Simulation summary

When H at a vacancy trap on the Ta sublattice of Ta4N5 in I4/m (nearest neighbors of H: 1 N) is calculated with r2SCAN, the lowest of the three local vibrational mode energies of H (host atoms fixed) is 89 meV, the H LVM energy (middle of 3 modes, fixed host) is 124 meV and the vibrational quantum hν of H in a rigid host (stiffest of three modes) is 377 meV.